First-principles data

We ran r2SCAN, with independent particles on Pb$_5$Zr$_2$Ti$_3$O$_{15}$ (PZT 40/60) (#25) (gap: own, wavelength: 633, pitch: 285, height: 316) and found that its film's refractive index n at 633 nm is 2.56 and its film's extinction coefficient k at 633 nm is 0.00.
When TiSrN$_2$ (#129) (gap: G0W0, wavelength: 633, pitch: 285, height: 316) is calculated with r2SCAN with the gap of G0W0@r2SCAN, with independent particles, the film's refractive index n at 633 nm is 2.85 and the film's extinction coefficient k at 633 nm is 0.00.